DFT results

Within PBEsol ΔSCF on r2SCAN+rVV10 geometries, a surface W atom (bonded to 10 W, and to Ti of the adsorbate; 0.1 Å below the adsorbate-free surface's top heavy atom; W-W 2.66 to 3.27 Å, W-adsorbate Ti 2.55 Å) beside the adsorbed product of the step Ti(NMe2)4 → Ti(NMe2)3* + NMe2* on pristine W(110) (0.88 nm⁻² coverage) (remark: its lab check passed, but had no case like this; the product may have lower forms) is found to have a core-level W 4f7/2 binding energy (from the Fermi level, calibrated to one measured line) of 30.78 eV and a core-level W 4f7/2 binding-energy shift (relative to the substrate's own line) of -0.61 eV.